With r²SCAN+rVV10, we obtain for CdGe2O5 (P-1) a modulus of rigidity (G) of 68 GPa and an E-modulus of 177 GPa.

With r²SCAN+rVV10, we obtain for Ag2CdSiS4 (I-42m) a volume of 21.9 Å³/atom.

With DFT (r2SCAN), we obtain for trigonal Hf3Se2 (P-3m1, trigonal) (remark: the magnetic order is undecided) a magnetic moment per atom of 0.13 μ_B/atom.

Calculations on triclinic AgZn3GaS5 (P1, triclinic) with the study of doping limits (r²SCAN, against HSE06's band edges) yield an n-type doping limit below the conduction band minimum of 0.928 eV and a p-type doping limit relative to the valence band maximum of 0.71 eV.

With DFT (r2SCAN), we obtain for hexagonal Sc2Co3Ru (P63/mmc, hexagonal) a formation energy per atom of -0.32 eV atom⁻¹.

Calculations on the (116) facet of tetragonal TaMo2 (I4/mmm, tetragonal) with r²SCAN+rVV10 yield a WF of 4.04 eV.

With DFT (r2SCAN), we obtain for Fe3Al13 (R3c) a spin polarization of the current (negative for minority spin) of 0.00 %, a minimum plasma frequency over all directions of 1.67 eV, a free-carrier plasma frequency along the direction where it is highest of 2.40 eV, a resistivity–mean free path product of 32.7 10⁻¹⁶ Ω m², a product of bulk resistivity and mean free path along the most favourable axis of 22.2 10⁻¹⁶ Ω m² and a product of bulk resistivity and mean free path along the least favourable axis of 42.9 10⁻¹⁶ Ω m².

With DFT (r2SCAN), we obtain for K2Mg2Si2O7 (P-31m) a modulus of rigidity (G) of 81 GPa and an E-modulus of 199 GPa.